Computed values

Q: What does r²SCAN give for a Zn atom (bonded to 4 O; 2.40 Å from the defect) at interstitial H (charge -1; as a hydroxyl; nearest metals Zn at 2.4 Å, Zn at 2.5 Å, Zn at 2.6 Å, In at 3.3 Å and Ga at 3.4 Å) in low-density amorphous structure of InGaZnO₄ at 5.53 grams per cubic centimetre (remark: not checked against measurements; a learned potential made the glass; it may ionize in a larger cell; metals trap two of the electrons, and in HSE06 such forms are almost never as stable as charge +1; includes a lasting rearrangement of the glass; without the cell's charged background, about 0.2 eV higher per unit of positive charge; with the core hole its sign may differ)?
A: The Zn 1s binding energy shift in the initial-state approximation, relative to the Zn mean in the pristine film is 0.43 eV and the initial-state Zn 1s core-level binding energy shift relative to the same atom in the defect-free structure is 0.03 eV.

Q: What does r²SCAN ΔSCF on r²SCAN+rVV10 geometries give for an N atom (in C6H14NSi; bonded to 2 C and Si; accepting an H bond from O) of the adsorbed product of the step O-H* + SiMe3(NC4H8) → O-SiMe2(NC4H8)* + CH4 on α-cristobalite SiO₂(101) surface with 4.9 single silanol groups per nm² (surface coverage 0.61 nm⁻²) (remark: its lab check passed, but had no case like this; the product may have lower forms)?
A: The N 1s core-level binding energy (CLBE, from the surface's pre-adsorption vacuum level, aligned to one measured peak) is 404.27 eV.